First-principles data

amorphous InGaZnO_x (In/Ga/Zn molar ratio 1/3/6), O atom (bonded to 1 In, 1 Ga and 1 Zn; 3.11 Å from the defect) at an O vacancy holding one H (charge -1; as H on metal; the missing O was bonded to 1 In and 2 Zn; nearest metals Zn at 1.8 Å, In at 2.1 Å, Zn at 2.8 Å, Zn at 2.8 Å and Zn at 3.0 Å)
functional: r²SCAN
remark: such values missed their lab check; a learned potential made the glass; it may ionize in a larger cell; metals trap two of the electrons, and in HSE06 such forms are almost never as stable as charge +1
¹⁷O C_Q: 5.25 MHz
electric field gradient asymmetry parameter: 0.56

amorphous InGaZnO4 (cooled at 3 K/ps), O atom (bonded to 1 In, 1 Ga and 1 Zn; to 1 In, 1 Ga and 2 Zn without the defect; 2.96 Å from the defect) at interstitial H (charge -1; as H on metal; nearest metals Zn at 1.7 Å, In at 2.0 Å, Ga at 2.4 Å, Zn at 3.0 Å and Ga at 3.1 Å)
functional: HSE06 on r²SCAN geometries
remark: such values missed their lab check; a learned potential made the glass; usually not the lowest form at this charge
¹⁷O C_Q: 3.66 MHz

amorphous ternary oxide containing indium and gallium in a mole ratio of 1 to 5, O atom (bonded to 3 Ga; to 1 In and 2 Ga without the defect; 2.67 Å from the defect) at an O vacancy holding one H (charge -1; as H on metal; the missing O was bonded to 3 Ga; nearest metals Ga at 1.8 Å, Ga at 1.9 Å, Ga at 2.2 Å, Ga at 3.3 Å and Ga at 3.9 Å)
functional: r²SCAN
remark: such values missed their lab check; a learned potential made the glass; metals trap two of the electrons, and in HSE06 such forms are almost never as stable as charge +1
¹⁷O C_Q: 5.45 MHz
electric field gradient asymmetry parameter: 0.11

amorphous InGaZnO_x (In/Ga/Zn molar ratio 2/1/2), O atom (neighbours Zn at 2.05 Å (which has 4 O), Zn at 2.06 Å (4 O), In at 2.13 Å (5 O), In at 2.38 Å (5 O); 2.29 Å from the defect) at an O vacancy holding one H (charge +1; as H on metal; the missing O was bonded to 3 In and 1 Ga; nearest metals Ga at 1.8 Å, In at 2.4 Å, In at 2.5 Å, In at 2.5 Å and Ga at 3.6 Å)
functional: r²SCAN
remark: such values missed their lab check; a learned potential made the glass
¹⁷O C_Q: -2.86 MHz
electric field gradient asymmetry parameter: 0.57